* AgCdCuSiTe₄ in I4̄, Au-for-Cd substitution, 1 in 5: MACE-MPA-0+D3(BJ) (machine-learned potential) substitutional energy 0.81 eV
* Magnéli phase O₇Ti₄, vanadium-for-Ti substitution (site 4 of 4), 1 in 16: r2SCAN (remark: doubtful: the cells may be in different spin or electronic states, so their differences needn't come from the stated change) substitutional energy 1.09 eV
* 6R-S₂Ta in R3m, As-for-Ta substitution (site 2 of 2), 1 in 8: rev-vdW-DF2 substitutional energy 4.36 eV
* D019 SnTi₃ in P6₃/mmc, Nb-for-Sn substitution, 1 in 6: rMS-RPBEl (remark: doubtful: it includes the strain energy of another functional's geometry) substitutional energy 1.98 eV
* CdCu₂GeS₃Se in Cm, Na-for-Cd substitution, 1 in 4: PBEsol substitutional energy -0.39 eV
* MgO₆Ta₂ in P4₂/mnm, Sn-for-Ta substitution, 1 in 8: PET-OMat-S (machine-learned potential) substitutional energy 6.08 eV
* Mo₃Ta₃W₂ in R3̄m, Nb-for-Ta substitution, 1 in 12: r2SCAN substitutional energy 0.13 eV
* Sc4InGaN6 in Pm, O substituting for N (next to 1 In and 5 Sc), 1 in 12: MACE-MPA-0 (machine-learned potential) substitutional energy -3.04 eV
* Tl2ReCl6 in Fm-3m, Zn substituting for Tl, 1 in 8: MACE-MPA-0 (machine-learned potential) (remark: not the ground state; doubtful: the cell's symmetry or starting geometry may have kept it from a lower structure) substitutional energy 2.25 eV
* NbTe₄ in C2/c, Sn-for-Nb substitution, 1 in 6: SevenNet-l3i5 (machine-learned potential) substitutional energy 1.65 eV
* LiO₃U in R3c, Pb-for-Li substitution, 1 in 8: HSE06 (remark: doubtful: it includes the strain energy of another functional's geometry) substitutional energy 5.03 eV
* FeInPd₆ in P4/mmm, Zn-for-In substitution, 1 in 4: r2SCAN substitutional energy 0.60 eV
* Ta5NbAs3P3 in P3m1, S substituting for P (site 1 of 3), 1 in 9: r2SCAN+SOC substitutional energy -0.09 eV
* Hg₃MgS₄ in P4̄3m, Au-for-Mg substitution, 1 in 4: PBEsol substitutional energy 3.57 eV
* Cu₂MgS₄Sb in I4̄2m, Li-for-Cu substitution, 1 in 8: r2SCAN substitutional energy -1.79 eV
* Ag₃GaPd₁₂ in P4/mmm, Cu-for-Ag substitution (site 1 of 2), 1 in 6: PBEsol (remark: doubtful) substitutional energy -0.08 eV
* Ca2PdZn4Si3 in P-4m2, Ni substituting for Zn (site 3 of 3), 1 in 12: PBEsol (remark: doubtful: it relaxed to a cell whose proportions differ from the given one's by over 8%) substitutional energy -0.04 eV
* Cd6S4SeTe in R3, Al substituting for Cd (next to 3 S and 1 Se), 1 in 12: MACE-MPA-0+D3(BJ) (machine-learned potential) substitutional energy -0.15 eV
* Ba₂O₆SnZr in Fm3̄m, P-for-O substitution, 1 in 24: r2SCAN substitutional energy 7.98 eV
* CIn₂NV₄ in P3̄m1, P-for-C substitution, 1 in 4: PBEsol substitutional energy 1.13 eV
* SrCoRuGe2 in I-4m2, Pt substituting for Co, 1 in 5: GAM substitutional energy -1.55 eV
* Co₂MnSn in Fm3̄m, In-for-Mn substitution, 1 in 8: PBEsol substitutional energy 1.00 eV
* Ag2CO3 in P-6, Al substituting for C (site 1 of 3), 1 in 6: mBEEF (remark: doubtful: it includes the strain energy of another functional's geometry) substitutional energy -1.70 eV
* Al₈C₃N₄ in R3̄m, Cu-for-Al substitution (next to 1 C and 3 N), 1 in 24: PET-OMat-S (machine-learned potential) substitutional energy 4.50 eV